Calculated properties

We ran DD-PBE0 on HSE06 geometries on a gallium–silicon defect pair (Ga_As–Si_As) in cubic GaAs (charge 0, spin 1/2, about C1 symmetry, nucleus: As with 4 Ga at 2.46 to 2.48 Å, 3.82 Å from the atom with the most spin) (remark: sensitive to the k-mesh) and found that its quadrupole coupling eQVzz/h of ⁷⁵As is 24.9 MHz and its net spin on the atom (in its Voronoi cell) is 0.035 electrons.
We ran DD-PBE0 on HSE06 geometries on As on C's site next to Mg on C's site in C [Fd-3m] (charge 0, spin 1/2, about C3v symmetry, nucleus: As with 3 C at 1.83 to 1.84 Å and 1 Mg at 2.19 Å, part of the defect and with the most spin) and found that its quadrupole coupling eQVzz/h of ⁷⁵As is -92.6 MHz and its net spin on the atom (in its Voronoi cell) is 0.244 electrons.
When As on N's site next to Fe on Ga's site in wurtzite GaN [P63mc] (charge 0, spin 5/2, about C3v symmetry, nucleus: As with 3 Ga at 2.27 Å and 1 Fe at 2.30 Å, part of the defect, 2.3 Å from the atom with the most spin) is calculated with DD-PBE0 on HSE06 geometries, the quadrupole coupling eQVzz/h of ⁷⁵As is 13.6 MHz and the net spin on the atom (in its Voronoi cell) is 0.185 electrons.